We ran LAK on monazite-type SrSeO4 (001) (10.4 Å thick film) (remark: doubtful: it includes the strain energy of another functional's geometry) and found that its surface energy γ is 0.5 J m⁻².

When the (10-11) surface of GaGeSb (space group R-3m) (14.5 Å film) is calculated with r2SCAN+D3(BJ)+SOC (remark: doubtful: it includes the strain energy of another functional's geometry), the surface energy γ is 0.8 J m⁻².